DFT results

Al4 Rh1 Zn1 (space group I4$_{1}$/amd) | r²SCAN | plasma frequency 6.46 eV | root-mean-square Fermi velocity 8.76 ×10⁵ m/s | product of electrical resistivity ρ and carrier mean free path λ 10.8 ×10⁻¹⁶ Ω m² | lowest Drude plasma frequency 6.45 eV | Drude plasma energy (maximum over directions) 6.46 eV | resistivity–mean free path product along the best axis 10.7 ×10⁻¹⁶ Ω m²
B1 F6 H1 Rb2 (space group Cm) | r2SCAN+SOC | spin splitting of the valence band 9 meV | VB spin-splitting coefficient α 0.07 eV Å | spin-splitting energy ΔE (CB) 0.00 meV
Mg1 P1 Rh2 (space group Pnma) | r²SCAN | volume per atom 14 Å^3/atom
Br2 Cl2 Cu1 K2 (space group Fmmm) | r2SCAN+U+rVV10 | mean Bader charge on potassium atoms 0.85 e | mean Bader charge on copper atoms 0.86 e | mean Bader charge on bromine atoms -0.61 e | mean Bader charge on chlorine atoms -0.67 e
Mg2 Pd8 Sb1 (space group C2/m) | r²SCAN | K$_{0}$ 141 GPa
Ac2 Pa1 Rb3 S6 (space group C2/m) | r2SCAN+rVV10 | closest Pa–S contact distance 2.82 Å | closest Ac–S contact distance 3.00 Å | closest Rb–S contact distance 3.31 Å
V6AuGa (space group C2/m) | r²SCAN | d$_{NN}$(V–V) 2.47 Å | closest Au–Ga contact distance 2.54 Å
Mo2 Nb5 Ti5 (space group C2/m) | r²SCAN | formation energy 0.0 eV atom⁻¹
CeSi2 (space group I41/amd) | r²SCAN | relative change in magnetic moment per unit volumetric strain, (dM/M)/(dV/V) 1.27 | hydrostatic bulk modulus 76.9 GPa
Pu3 Sb1 (space group Pm$\bar{3}$m) | r2SCAN+rVV10 | ε$_{2}$^inter(0.5 eV) 39 | ε$_{2}$^inter(0.75 eV) 39 | ε$_{2}$^inter(1 eV) 25 | ε$_{2}$^inter(1.25 eV) 31 | ε$_{2}$^inter(1.5 eV) 28 | ε$_{2}$^inter(2 eV) 20
C$_{6}$H$_{3}$N$_{5}$ (space group P2$_{1}$/c) | r2SCAN+rVV10 | average electron effective mass 4.90 m₀
Co2 Ge3 (space group C2/c) | r²SCAN | saturation magnetic polarisation J$_{s}$ 0.023 T | Fermi-level spin polarization 40 %
CaPt5As (space group P4/mmm) | r²SCAN | volume per atom 17 Å^3/atom
C1 Ga1 Nb1 Ta1 (space group P$\bar{3}$m1) | r²SCAN | average interband ε₂ between 800 and 2500 nm 24
Ba2 Nb1 O6 Tb1 (space group I4/m) | r²SCAN | valence-band separation E$_{v1}$ − E$_{v2}$ 0.00 eV
Pt8 V2 W1 (space group C2/m) | r²SCAN | maximum sphere-projected spin moment 1.30 μB